{"formula": "tetragonal YTi2S4I", "sg": "P4/mmm, tetragonal", "case": "(001) plane strained biaxially by -2%", "xc": "r2SCAN", "out-of-plane strain ε_⊥ for the (001) orientation [%]": 1.756}
{"formula": "cubic TaZn7", "sg": "Fm-3m, cubic", "xc": "AM05", "atomic volume [Å3/atom]": 14.2}
{"formula": "monoclinic SiGe5N8", "sg": "Pm, monoclinic", "case": "+1.8% [001]/[010] shear strain", "xc": "MACE-MPA-0 (machine-learned potential)", "energy relative to the unstrained structure [meV atom⁻¹]": 0.849, "τ_shear [GPa]": 1.225}
{"formula": "orthorhombic GaAl4PAs4", "sg": "Imm2, orthorhombic", "xc": "r²SCAN+D3(BJ)", "remark": "doubtful", "CBM effective mass [m0]": 0.33}
{"formula": "Hg2MnPN4", "sg": "Fmm2", "xc": "PBEsol", "bulk modulus B_0 [GPa]": 159}
{"formula": "tetragonal Pt4AgPdPb2", "sg": "I4/mmm, tetragonal", "xc": "PET-OMAD-S (machine-learned potential)", "min. optical phonon freq. at Γ (imag. as negative) [cm^-1]": 42.15}
{"formula": "orthorhombic MgIn2SnAs4", "sg": "Aem2, orthorhombic", "xc": "AM05", "remark": "doubtful: it includes the strain energy of another functional's geometry", "ΔE_f [eV/atom]": -0.23}
{"formula": "tetragonal YGeTaO6", "sg": "P42nm, tetragonal", "case": "cell parameters taken from ScGeTaO6", "xc": "revPBE0", "theoretical energy gap [eV]": 5.25}
{"formula": "Ga5PAs3Sb", "sg": "Imm2", "xc": "HSE06", "ΔE_f [eV/atom]": -0.40}
{"formula": "Zr3NbTi2Ge4", "sg": "Amm2", "case": "-0.8% biaxial strain in the (100) plane", "xc": "PBEsol+DMFT", "largest long-lived d-shell local moment in the paramagnetic state [μ_B]": 0.287, "largest instantaneous d-shell magnetic moment [μ_B]": 1.746, "quasiparticle mass enhancement": 1.154}
{"formula": "tetragonal BaLaFeTiO6", "sg": "I-4, tetragonal", "xc": "PBEsol", "remark": "not the ground state", "largest local magnetic moment (spin contribution) [μ_B]": 3.915, "median optical transition energy [eV]": 5.227}
{"formula": "orthorhombic Ca2SnO4", "sg": "Pbam, orthorhombic", "case": "+3% equibiaxial strain in (010), other strain components zero", "xc": "PBEsol+D3(BJ)", "theoretical lowest direct bandgap [eV]": 2.412, "experiment": "unstrained Ca2SnO4 (Pbam): band gap 5.05 eV"}
{"formula": "alpha-oxygen (O)", "case": "ε_[010] = -1%, uniaxial", "xc": "BEEF-vdW", "theoretical energy gap [eV]": 1.48}
{"formula": "TaMo7", "sg": "Immm", "xc": "HSE06", "theoretical energy gap [eV]": 0.00}
{"formula": "tetragonal MgTl2CdF6", "sg": "P4/mmm, tetragonal", "xc": "GAM", "ΔE_f [eV/atom]": -2.51}
{"formula": "LiIBr2", "sg": "P63/mmc", "xc": "WC", "ΔE_f [eV/atom]": -1.05}